Task: estimate the rev-vdW-DF2//r²SCAN+rVV10 result for the ligand transfer F* + Al(CH3)3 → CH3* + AlF(CH3)2, which hands CH3 to the added Al atom (originally bonded to 5 F; already with 2 CH3 in place of as many F) on α-AlF3(01-12) decorated with a single added AlF3 unit (1.92 nm² cell) (remark: r2SCAN+rVV10 missed its lab check on barriers; a lower path may exist; other bonds change too; the product has a lower form; the saddle may be that of another motion).
Answer: overall barrier (largest rise from any state to a later one, desorption included) 2.99 eV

Task: estimate the HSE06-D3(BJ)//r²SCAN+rVV10 result for the reaction O-H* + Al(OMe)3 → O-Al(OMe)2* + MeOH (first ligand exchange) on hydroxylated α-Al2O3(0001) surface bearing 15.3 bridging OH per nm² (1.37 nm² cell) (remark: r2SCAN+rVV10 missed its lab check on barriers; the path ends above the lowest product, and the step's own rise may be far lower).
Answer: overall barrier (largest rise from any state to a later one, desorption included) 1.17 eV

Q: What does HSE06-D3(BJ)//r²SCAN+rVV10 give for the etch step (*Si)SiF3 + F(g) → *Si• + SiF4(g) (F• breaking the last Si-Si back bond) on Si(111), with one H on each top Si atom (1.15 nm² cell) (remark: this method missed its lab check on barriers; its electronic state is in doubt; no saddle was found; semilocal DFT tends to lower or remove radicals' barriers)?
A: The overall barrier (largest rise from any state to a later one, desorption included) is 0.27 eV.

Task: estimate the RPBE//r²SCAN+rVV10 result for the reaction O-H* + SiMe2(NMe2)2 → O-SiMe2(NMe2)* + HNMe2 (first ligand exchange) on amorphous SiO2 with 4.1×10¹⁴ OH/cm² (1.45 nm² cell) (remark: r2SCAN+rVV10 missed its lab check on barriers; a higher saddle may lie on the way; one patch of a glass that a learned potential made; other bonds change too; the path ends above the lowest product, and the step's own rise may be far lower; the saddle covers only a later part of the step).
Answer: overall barrier (largest rise from any state to a later one, desorption included) 1.31 eV

Task: estimate the r²SCAN+rVV10 result for the ligand transfer F* + Ga(CH3)3 → CH3* + GaF(CH3)2, which hands CH3 to a top Hf atom (originally bonded to 5 F and 3 O) on fluorinated m-HfO2(-111), F areal density 18.3 × 10¹⁴ cm⁻² (1.31 nm² cell) (remark: this method missed its lab check on barriers; a lower path may exist; a more strongly bound state lies off this path; the starting site has a lower form; the surface is metastable, as it has a lower form).
Answer: overall barrier (largest rise from any state to a later one, desorption included) 1.58 eV

Task: estimate the BEEF-vdW on rescaled rev-vdW-DF2 geometries result for outward hopping of N at the Al termination of Al3Ti(110) (1.4 N atoms/nm², from its most stable site 2.15 to 5 Å deep to that up to 2.15 Å deep) (remark: not checked against measurements).
Answer: overall barrier (without zero-point energy) 1.16 eV

Q: What does rev-vdW-DF2//r²SCAN+rVV10 give for the reaction O-H* + Zr(NEtMe)4 → O-Zr(NEtMe)3* + HNEtMe (first ligand exchange) on hydroxylated (0001) surface of hexagonal La2O3 with 10.0 OH groups per nm² (1.20 nm² cell) (remark: r2SCAN+rVV10 missed its lab check on barriers; crowded by its periodic images; includes a rearrangement after desorption)?
A: The overall barrier (largest rise from any state to a later one, desorption included) is 0.19 eV.

Task: estimate the r²SCAN+rVV10 on rescaled rev-vdW-DF2 geometries result for outward diffusion of N at the Co/Si-terminated CoSi(100) surface (the most weakly bound atom of an adsorbed layer of 5.1 N atoms/nm² (4 per cell), with the others left on the surface, from its most stable site up to 2.15 Å deep to that on the surface) (remark: not checked against measurements; the slab may have a lower magnetic state; magnetic, but relaxed without spin; the saddle leads to a state with a displaced host atom).
Answer: overall barrier (without zero-point energy) 0.36 eV